Al1 Au2 Mg3 Y3 in P-62m, #189; r2SCAN; yttrium 4d occupation number per atom: 2.3; yttrium 4d band centre (filled states only, Fermi level at zero): -1.94 eV; gold 5d occupation number per atom: 9.6; gold 5d band centre (filled states only, Fermi level at zero): -5.05 eV; aluminum 3p occupation number per atom: 3.3; aluminum 3p band centre (filled states only, Fermi level at zero): -2.04 eV
tetragonal LaSeF; r2SCAN; fluorine 2p occupation number per atom: 5.5; fluorine 2p band centre (filled states only, valence band top at zero): -5.65 eV
Ba1 Cl8 H2 Sn1 in P-1, #2; r2SCAN+rVV10; barium 5p occupation number per atom: 6.0; barium 5p band centre (filled states only, valence band top at zero): -11.19 eV; tin 5s occupation number per atom: 1.1; tin 5s band centre (filled states only, valence band top at zero): -7.89 eV; tin 5p occupation number per atom: 1.8; hydrogen 1s occupation number per atom: 0.5
ordered Ba0.5Sr0.5BeCl4 in R-3, #148; r2SCAN+rVV10; barium 5p occupation number per atom: 6.0; barium 5p band centre (filled states only, valence band top at zero): -11.02 eV; chlorine 3p occupation number per atom: 5.6; chlorine 3p band centre (filled states only, valence band top at zero): -1.44 eV
Be3 Pt4 Ta1 in P4/mmm, #123; r2SCAN; tantalum 5d occupation number per atom: 4.0; tantalum 5d band centre (filled states only, Fermi level at zero): -3.00 eV; platinum 5d occupation number per atom: 8.8; platinum 5d band centre (filled states only, Fermi level at zero): -4.65 eV
Ba4Au3Ge5 in P-6m2; r2SCAN; barium 5p occupation number per atom: 6.0; barium 5p band centre (filled states only, Fermi level at zero): -13.58 eV; gold 5d occupation number per atom: 9.7; gold 5d band centre (filled states only, Fermi level at zero): -4.66 eV; germanium 4s occupation number per atom: 1.6; germanium 4s band centre (filled states only, Fermi level at zero): -8.11 eV
Au1 Cs4 Cu1 P2 in C2/m, #12; r2SCAN+rVV10; cesium 5p occupation number per atom: 5.9; cesium 5p band centre (filled states only, valence band top at zero): -10.14 eV; copper 3d occupation number per atom: 9.8; copper 3d band centre (filled states only, valence band top at zero): -2.28 eV; gold 5d occupation number per atom: 9.7; gold 5d band centre (filled states only, valence band top at zero): -4.22 eV
In2 La3 Mg3 Pd1 in P-62m, #189; r2SCAN; indium 5s occupation number per atom: 1.3; indium 5s band centre (filled states only, Fermi level at zero): -5.26 eV; indium 5p occupation number per atom: 2.7; indium 5p band centre (filled states only, Fermi level at zero): -1.15 eV
As2 Ca2 Cu1 Ni1 in P-6m2, #187; r2SCAN; arsenic 4p occupation number per atom: 4.6; arsenic 4p band centre (filled states only, Fermi level at zero): -3.03 eV
Ba7 Bi1 S5 in Cmcm, #63; r2SCAN+rVV10; barium 5p occupation number per atom: 6.0; barium 5p band centre (filled states only, Fermi level at zero): -14.27 eV; bismuth 6s occupation number per atom: 1.8; bismuth 6s band centre (filled states only, Fermi level at zero): -10.10 eV; bismuth 6p occupation number per atom: 4.9; bismuth 6p band centre (filled states only, Fermi level at zero): -1.64 eV
ω-Fe; r2SCAN; iron 3d occupation number per atom: 6.7; iron 3d band centre (filled states only, Fermi level at zero): -2.80 eV
Al11 La1 Mn1 O19 in P6_3mc, #186; r2SCAN+U; lanthanum 5d occupation number per atom: 1.1; lanthanum 5d band centre (filled states only, valence band top at zero): -3.87 eV; lanthanum 4f occupation number per atom: 0.2; lanthanum 4f band centre (filled states only, valence band top at zero): -2.93 eV; manganese 3d occupation number per atom: 5.2; manganese 3d band centre (filled states only, valence band top at zero): -1.99 eV
Ir1 La4 Rh2 in Fdd2, #43; r2SCAN; iridium 5d occupation number per atom: 8.0; iridium 5d band centre (filled states only, Fermi level at zero): -2.68 eV
S3 Si1 Te3 Y8 in R-3m, #166; r2SCAN+rVV10; tellurium 5p occupation number per atom: 4.5; tellurium 5p band centre (filled states only, Fermi level at zero): -4.09 eV; sulfur 3p occupation number per atom: 4.6; sulfur 3p band centre (filled states only, Fermi level at zero): -5.46 eV
S1 Sb3 Y4 in Cmmm, #65; r2SCAN+rVV10; yttrium 4d occupation number per atom: 2.0; yttrium 4d band centre (filled states only, Fermi level at zero): -3.28 eV; antimony 5s occupation number per atom: 1.5; antimony 5s band centre (filled states only, Fermi level at zero): -9.74 eV; antimony 5p occupation number per atom: 3.9; antimony 5p band centre (filled states only, Fermi level at zero): -2.85 eV
Al1 Au1 Sn1 in P4/nmm, #129; r2SCAN; tin 5p occupation number per atom: 2.6; tin 5p band centre (filled states only, Fermi level at zero): -3.80 eV
C13H18Cl2FeN4O in P1, #1; r2SCAN+rVV10; carbon 2p occupation number per atom: 2.6; carbon 2p band centre (filled states only, valence band top at zero): -7.03 eV; oxygen 2p occupation number per atom: 4.7; oxygen 2p band centre (filled states only, valence band top at zero): -5.90 eV; chlorine 3p occupation number per atom: 5.7; chlorine 3p band centre (filled states only, valence band top at zero): -3.49 eV
Ac1 Pd2 Sr1 in Amm2, #38; r2SCAN; actinium 6d occupation number per atom: 2.2; actinium 6d band centre (filled states only, Fermi level at zero): -2.27 eV; actinium 5f occupation number per atom: 0.3; actinium 5f band centre (filled states only, Fermi level at zero): -2.35 eV; palladium 4d occupation number per atom: 9.4; palladium 4d band centre (filled states only, Fermi level at zero): -3.02 eV
Ca2 O6 Sr1 W1 in R3, #146; r2SCAN; tungsten 5d occupation number per atom: 3.0; tungsten 5d band centre (filled states only, valence band top at zero): -3.83 eV; oxygen 2p occupation number per atom: 5.1; oxygen 2p band centre (filled states only, valence band top at zero): -1.75 eV
SrSnSe3 in Pnma; r2SCAN+rVV10; tin 5s occupation number per atom: 1.3; tin 5s band centre (filled states only, valence band top at zero): -7.80 eV; tin 5p occupation number per atom: 2.1; selenium 4p occupation number per atom: 4.8; selenium 4p band centre (filled states only, valence band top at zero): -2.27 eV
Fe7 Mn1 in Im-3m, #229; r2SCAN; manganese 3d occupation number per atom: 5.8; manganese 3d band centre (filled states only, Fermi level at zero): -2.09 eV; iron 3d occupation number per atom: 6.7; iron 3d band centre (filled states only, Fermi level at zero): -2.36 eV
Ir3 La8 P1 Te4 in R-3m, #166; r2SCAN+rVV10; lanthanum 5d occupation number per atom: 2.0; lanthanum 5d band centre (filled states only, Fermi level at zero): -2.86 eV; lanthanum 4f occupation number per atom: 0.2; lanthanum 4f band centre (filled states only, Fermi level at zero): -2.29 eV; iridium 5d occupation number per atom: 8.1; iridium 5d band centre (filled states only, Fermi level at zero): -2.58 eV
As1 C1 Li1 Mn1 O7 in P2_1, #4; r2SCAN+U; manganese 3d occupation number per atom: 4.8; manganese 3d band centre (filled states only, valence band top at zero): -3.69 eV; carbon 2p occupation number per atom: 1.4; carbon 2p band centre (filled states only, valence band top at zero): -5.38 eV; arsenic 4s occupation number per atom: 0.5; arsenic 4s band centre (filled states only, valence band top at zero): -8.76 eV
Ba2 Ga3 Sn1 Zn4 in P-4m2, #115; r2SCAN; barium 5p occupation number per atom: 6.0; barium 5p band centre (filled states only, Fermi level at zero): -13.40 eV; zinc 3d occupation number per atom: 10; zinc 3d band centre (filled states only, Fermi level at zero): -7.33 eV; gallium 4s occupation number per atom: 1.6; gallium 4s band centre (filled states only, Fermi level at zero): -5.93 eV